Computed values

formula  case  functional  remark  common logarithm of an upper bound on the high-pressure-limit rate constant in s⁻¹ at 200 °C  common logarithm of an upper bound on the high-pressure-limit rate constant in s⁻¹ at 300 °C  common logarithm of an upper bound on the high-pressure-limit rate constant in s⁻¹ at 400 °C
gas-phase reaction VCl3(SH) → VCl3 + SH  -  a collision-limit estimate on ωB97M-V//PBE0-D3(BJ)  not checked against measurements; unsure, as CCSD(T) disagrees  -4.3  -0.6  2.1
gas-phase reaction Ti(NMe2)2 → Ti(NMe2) + NMe2  -  a collision-limit estimate on ωB97M-V//PBE0-D3(BJ)  not checked against measurements; unsure, as CCSD(T) disagrees  -17.9  -11.4  -6.8
the gas-phase reaction SiMe3(iBu) → SiMe3 + iBu  -  a collision-limit estimate on ωB97M(2)//PBE0-D3(BJ)  not checked against measurements  -21.6  -14.3  -9.2
gas-phase reaction AlBr3(NCMe) → AlBr3 + MeCN  NCMe: acetonitrile  a collision-limit estimate on r2SCAN-D4//PBE0-D3(BJ)  not checked against measurements  4.7  7.0  8.6
gas-phase reaction SnMe3(NHiPr) → SnMe3 + NHiPr  -  a collision-limit estimate on ωB97M-V//PBE0-D3(BJ)  not checked against measurements  -13.2  -7.4  -3.3
gas-phase reaction GaPh3 → GaPh2 + Ph  -  a collision-limit estimate on CCSD(T)//PBE0-D3(BJ)  not checked against measurements  -20.9  -13.6  -8.5
the gas-phase reaction Bi(iPr)Cl2 → BiCl2 + iPr  -  a collision-limit estimate on PBE0-D3(BJ)  not checked against measurements  -0.7  2.8  5.3
gas-phase reaction VI4 → VI3 + I  -  a collision-limit estimate on PBE0-D3(BJ)  not checked against measurements  -1.1  2.1  4.4
gas-phase reaction Zr(NHEt)(NMe2)3 → Zr(NMe2)3 + NHEt  -  a collision-limit estimate on r2SCAN-D4//PBE0-D3(BJ)  not checked against measurements  -21.1  -14.1  -9.1
the gas-phase reaction S(OtBu)2 → S(OtBu) + OtBu  -  a collision-limit estimate on PBE0-D3(BJ)  not checked against measurements  -7.7  -2.7  0.7
the gas-phase reaction InMe2(nPr) → InMe2 + nPr  -  a collision-limit estimate on PBE0-D3(BJ)  not checked against measurements  -6.6  -2.0  1.2
gas-phase reaction TiCl2(OiPr)2 → TiCl2(OiPr) + OiPr  -  a collision-limit estimate on PBE0-D3(BJ)  not checked against measurements  -22.2  -14.7  -9.5